DFT results

| compound | space group | theory | Drude plasma frequency [eV] | rms electron group velocity at E_F [×10⁵ m/s] | product of resistivity and mean free path [×10⁻¹⁶ Ω m²] | ω_p,min [eV] | largest intraband plasma frequency [eV] | resistivity × MFP along the best axis [×10⁻¹⁶ Ω m²] |
|---|---|---|---|---|---|---|---|---|
| Sr3Mg7Ge4 | C2/m | r²SCAN | 2.02 | 3.64 | 46.8 | 1.72 | 2.31 | 39.4 |
| Na4LiBi5 | P4/mmm | r²SCAN+rVV10 | 7.27 | 12.9 | 13.1 | 2.42 | 8.73 | 9.40 |
| AgMo6S8 | R-3 | r²SCAN | 1.72 | 2.03 | 35.9 | 1.60 | 1.94 | 29.7 |
| CaPt5P | P4/mmm | r²SCAN | 4.41 | 6.00 | 17.1 | 4.10 | 4.55 | 16.0 |